Within DFT-LDA, yttrium-doped ZrO2 in the polar Pca2_1 phase, Y on 6.25% of cation sites with compensating V_O on 1.56% of O sites (film orientation (111), biaxial strain 0%, one Zr30Y2O63 SQS, switching path: uniform, via Pbcm, oxygen through the cation planes) (remark: the same calculation in r2SCAN+rVV10 missed its lab check; real films switch at far lower fields) is found to have a homogeneous-switching coercive field from the path's steepest slope, forward of 16.9 MV/cm and an ideal coercive field from the steepest point of the switching energy profile, backward of 15.7 MV/cm.
Within DFT-LDA, polar orthorhombic (Pca21) ZrO2 with Al on 6.25% of the cation sites and compensating vacancies on 1.56% of the O sites ((111) film at 0% biaxial strain, one quasi-random Zr30Al2O63 cell, uniform polarization reversal with the polar and spacer layers swapping roles) (remark: the same calculation in r2SCAN+rVV10 missed its lab check; real films switch at far lower fields) is found to have a homogeneous-switching coercive field from the path's steepest slope, forward of 5.6 MV/cm and an ideal coercive field from the steepest point of the switching energy profile, backward of 4.0 MV/cm.
polar orthorhombic (Pca21) ZrO2 with Mg on 3.12% of the cation sites and compensating vacancies on 1.56% of the O sites ((001) film at -3% biaxial strain, one quasi-random Zr31MgO63 cell, uniform polarization reversal through the tetragonal structure) was studied in r²SCAN+rVV10 (remark: this method missed its lab check; real films switch at far lower fields), where its homogeneous-switching coercive field from the path's steepest slope, forward equals 9.2 MV/cm and its ideal coercive field from the steepest point of the switching energy profile, backward equals 8.5 MV/cm.
Within r²SCAN, polar orthorhombic ZrO2 with Ce substituting for 6.25% of the cations (film orientation (111), biaxial strain -1%, one Zr30Ce2O64 SQS, switching path: uniform, via Pbcm, oxygen through the cation planes) (remark: the same calculation in r2SCAN+rVV10 missed its lab check; real films switch at far lower fields) is found to have a homogeneous-switching coercive field from the path's steepest slope, forward of 14.0 MV/cm and an ideal coercive field from the steepest point of the switching energy profile, backward of 13.7 MV/cm.
wz-GaN with a cation-site Yb concentration of 8.33% (0 GPa, one Ga44Yb4N48 quasirandom supercell, spatially uniform +P to −P switching through P6_3/mmc) was studied in r²SCAN+rVV10 (remark: this method missed its lab check; real films switch at far lower fields), where its homogeneous-switching coercive field from the path's steepest slope, forward equals 36.0 MV/cm and its ideal coercive field from the steepest point of the switching energy profile, backward equals 36.0 MV/cm.
yttrium-doped Hf0.5Zr0.5O2 in the polar Pca2_1 phase, Y on 6.25% of cation sites with compensating V_O on 1.56% of O sites ((111)-oriented film at -1% epitaxial strain, biaxial, one Hf15Zr15Y2O63 special quasirandom structure, uniform switching in which polar layers become spacers and vice versa) was studied in GGA-PBEsol (remark: the same calculation in r2SCAN+rVV10 missed its lab check; real films switch at far lower fields), where its homogeneous-switching coercive field from the path's steepest slope, forward equals 10.0 MV/cm and its ideal coercive field from the steepest point of the switching energy profile, backward equals 8.0 MV/cm.
Within r²SCAN+rVV10, o-ZrO2 (Pca2₁, polar) ((001) orientation, 0% biaxial strain, uniform P reversal, SA pathway (O across the cation planes) via Pbcm) (remark: this method missed its lab check; real films switch at far lower fields) is found to have a homogeneous-switching coercive field from the path's steepest slope, forward of 13.9 MV/cm and an ideal coercive field from the steepest point of the switching energy profile, backward of 13.9 MV/cm.
wurtzite AlN with Zn on 8.33% of the cation sites and Ta on 4.17% of the cation sites (stress-free, one quasi-random Al42Zn4Ta2N48 cell, uniform polarization reversal through the layered hexagonal structure) was studied in r²SCAN+rVV10 (remark: this method missed its lab check; real films switch at far lower fields), where its homogeneous-switching coercive field from the path's steepest slope, forward equals 27.3 MV/cm and its ideal coercive field from the steepest point of the switching energy profile, backward equals 27.5 MV/cm.
Within r²SCAN, AlN (wurtzite), Mg content 8.33% and Ti content 8.33% of cation sites (0 GPa, one Al40Mg4Ti4N48 quasirandom supercell, spatially uniform +P to −P switching through P6_3/mmc) (remark: the same calculation in r2SCAN+rVV10 missed its lab check; real films switch at far lower fields) is found to have a homogeneous-switching coercive field from the path's steepest slope, forward of 22.8 MV/cm and an ideal coercive field from the steepest point of the switching energy profile, backward of 21.6 MV/cm.
wurtzite AlN alloyed with Sc at 50% of cation sites, where Sc-containing and Sc-free basal cation planes alternate (zero stress, Al24Sc24N48 supercell, homogeneous polarization switching via the layered hexagonal phase) was studied in DFT-LDA (remark: the same calculation in r2SCAN+rVV10 missed its lab check; real films switch at far lower fields), where its homogeneous-switching coercive field from the path's steepest slope, forward equals 6.9 MV/cm and its ideal coercive field from the steepest point of the switching energy profile, backward equals 6.9 MV/cm.
Within r²SCAN, w-Al0.67Sc0.33N:(Mg,O) with Mg substituting 4.17% of cations and O substituting 4.17% of anions (0 GPa, one Al30Sc16Mg2N46O2 quasirandom supercell, spatially uniform +P to −P switching through P6_3/mmc) (remark: the same calculation in r2SCAN+rVV10 missed its lab check; real films switch at far lower fields) is found to have a homogeneous-switching coercive field from the path's steepest slope, forward of 11.5 MV/cm and an ideal coercive field from the steepest point of the switching energy profile, backward of 11.6 MV/cm.
Within r²SCAN+rVV10, polar orthorhombic ZrO2 (space group Pca2_1) with 12.5% of the cations replaced by Y and 12.5% by Ta (stress-free boundary conditions, one quasirandom Zr24Y4Ta4O64 simulation cell, whole-cell polarization switching that swaps polar and spacer layers) (remark: this method missed its lab check; another path to the same state is lower; real films switch at far lower fields) is found to have a homogeneous-switching coercive field from the path's steepest slope, forward of 11.2 MV/cm and an ideal coercive field from the steepest point of the switching energy profile, backward of 13.3 MV/cm.
polar orthorhombic (Pca21) HfO2 with Sr on 3.12% of the cation sites and compensating vacancies on 1.56% of the O sites ((001) film at -3% biaxial strain, one quasi-random Hf31SrO63 cell, uniform polarization reversal with oxygen crossing the cation planes, through Pbcm) was studied in GGA-PBEsol (remark: the same calculation in r2SCAN+rVV10 missed its lab check; real films switch at far lower fields), where its homogeneous-switching coercive field from the path's steepest slope, forward equals 21.9 MV/cm and its ideal coercive field from the steepest point of the switching energy profile, backward equals 19.6 MV/cm.
polar orthorhombic (Pca21) Hf0.5Zr0.5O2 with Ga on 6.25% of the cation sites and compensating vacancies on 1.56% of the O sites ((111) film at -1% biaxial strain, one quasi-random Hf15Zr15Ga2O63 cell, uniform polarization reversal with oxygen crossing the cation planes, through Pbcm) was studied in r²SCAN+rVV10 (remark: this method missed its lab check; real films switch at far lower fields), where its homogeneous-switching coercive field from the path's steepest slope, forward equals 15.8 MV/cm and its ideal coercive field from the steepest point of the switching energy profile, backward equals 14.4 MV/cm.
polar orthorhombic (Pca21) HfO2 with Ca on 3.12% of the cation sites and compensating vacancies on 1.56% of the O sites ((001) film at -1% biaxial strain, one quasi-random Hf31CaO63 cell, uniform polarization reversal with the polar and spacer layers swapping roles) was studied in r²SCAN (remark: the same calculation in r2SCAN+rVV10 missed its lab check; real films switch at far lower fields), where its homogeneous-switching coercive field from the path's steepest slope, forward equals 15.3 MV/cm and its ideal coercive field from the steepest point of the switching energy profile, backward equals 14.6 MV/cm.
polar orthorhombic Hf0.5Zr0.5O2 with Te substituting for 12.5% of the cations (0 GPa, one Hf14Zr14Te4O64 quasirandom supercell, spatially uniform +P to −P switching, cross-plane oxygen motion through Pbcm) was studied in DFT-LDA (remark: the same calculation in r2SCAN+rVV10 missed its lab check; real films switch at far lower fields), where its homogeneous-switching coercive field from the path's steepest slope, forward equals 18.4 MV/cm and its ideal coercive field from the steepest point of the switching energy profile, backward equals 18.8 MV/cm.
GaN (wurtzite), Zn content 16.7% and Hf content 16.7% of cation sites (0 GPa, one Ga32Zn8Hf8N48 quasirandom supercell, spatially uniform +P to −P switching through P6_3/mmc) was studied in DFT-LDA (remark: the same calculation in r2SCAN+rVV10 missed its lab check; real films switch at far lower fields), where its homogeneous-switching coercive field from the path's steepest slope, forward equals 23.8 MV/cm and its ideal coercive field from the steepest point of the switching energy profile, backward equals 24.9 MV/cm.
polar orthorhombic (Pca21) ZrO2 with Ca on 3.12% of the cation sites and compensating vacancies on 1.56% of the O sites ((001) film at +2% biaxial strain, one quasi-random Zr31CaO63 cell, uniform polarization reversal with oxygen crossing the cation planes, through Pbcm) was studied in GGA-PBEsol (remark: the same calculation in r2SCAN+rVV10 missed its lab check; real films switch at far lower fields), where its homogeneous-switching coercive field from the path's steepest slope, forward equals 14.6 MV/cm and its ideal coercive field from the steepest point of the switching energy profile, backward equals 14.7 MV/cm.
Within r²SCAN+rVV10, wurtzite AlN with La on 8.33% of the cation sites ((0001) film at +3% biaxial strain, one quasi-random Al44La4N48 cell, uniform polarization reversal through the layered hexagonal structure) (remark: this method missed its lab check; real films switch at far lower fields) is found to have a homogeneous-switching coercive field from the path's steepest slope, forward of 24.5 MV/cm and an ideal coercive field from the steepest point of the switching energy profile, backward of 23.9 MV/cm.
Within GGA-PBEsol, wz-GaN with a cation-site Sc concentration of 41.7% (ε = -3% (biaxial), (0001) film, Ga28Sc20N48 SQS supercell, collective wurtzite-to-wurtzite inversion via the layered-hexagonal geometry) (remark: the same calculation in r2SCAN+rVV10 missed its lab check; real films switch at far lower fields) is found to have a homogeneous-switching coercive field from the path's steepest slope, forward of 33.8 MV/cm and an ideal coercive field from the steepest point of the switching energy profile, backward of 32.8 MV/cm.
Within r²SCAN, Nb/N co-substituted polar orthorhombic Hf0.5Zr0.5O2, Nb at 6.25% of the cation sublattice and N at 3.12% of the anion sublattice (0 GPa, one Hf15Zr15Nb2O62N2 quasirandom supercell, spatially uniform +P to −P switching, cross-plane oxygen motion through Pbcm) (remark: the same calculation in r2SCAN+rVV10 missed its lab check; real films switch at far lower fields) is found to have a homogeneous-switching coercive field from the path's steepest slope, forward of 16.1 MV/cm and an ideal coercive field from the steepest point of the switching energy profile, backward of 15.6 MV/cm.
Within GGA-PBEsol, polar orthorhombic HfO2 (space group Pca2_1) with 12.5% of the cations replaced by La and 12.5% by Ta (stress-free boundary conditions, one quasirandom Hf24La4Ta4O64 simulation cell, whole-cell polarization switching that swaps polar and spacer layers) (remark: the same calculation in r2SCAN+rVV10 missed its lab check; the polar phase is strongly distorted; real films switch at far lower fields) is found to have a homogeneous-switching coercive field from the path's steepest slope, forward of 6.1 MV/cm and an ideal coercive field from the steepest point of the switching energy profile, backward of 8.0 MV/cm.
Within GGA-PBEsol, wurtzite AlN with B on 16.7% of the cation sites, with the dopants filling whole columns along c (stress-free, Al40B8N48 cell, uniform polarization reversal through the layered hexagonal structure) (remark: the same calculation in r2SCAN+rVV10 missed its lab check; real films switch at far lower fields) is found to have a homogeneous-switching coercive field from the path's steepest slope, forward of 35.6 MV/cm and an ideal coercive field from the steepest point of the switching energy profile, backward of 35.6 MV/cm.
Within r²SCAN, polar orthorhombic (Pca21) ZrO2 with Ti on 6.25% of the cation sites ((111) film at +2% biaxial strain, one quasi-random Zr30Ti2O64 cell, uniform polarization reversal with oxygen crossing the cation planes, through Pbcm) (remark: the same calculation in r2SCAN+rVV10 missed its lab check; real films switch at far lower fields) is found to have a homogeneous-switching coercive field from the path's steepest slope, forward of 13.6 MV/cm and an ideal coercive field from the steepest point of the switching energy profile, backward of 14.5 MV/cm.